Calculated properties

Compound & Case & Method & Remark & ⁹¹Zr quadrupole coupling constant C$_Q$ [MHz] & Spin density integrated over the atom's Voronoi cell [electrons] \\
\hline
monoclinic zirconia & $\mathrm{Al_{Zr}}$-$\mathrm{F_{i}}$ pair, charge -1, spin 1/2, about C1 symmetry, nucleus: Zr with 8 O at 2.05 to 2.36 Å, 2.23 Å from the atom with the most spin & PBEsol on HSE06 geometries & this charge is never the stable one & 24.0 & -0.011 \\